First-principles data

When Pb2MnO2Cl2 (I4/mmm) is calculated with DFT (LDA), the density of states within about 0.2 eV of the Fermi level is 0.334 states/eV per atom, the spin polarisation near the Fermi level is -59.71 % and the largest spin moment on one atom is 3.917 μB.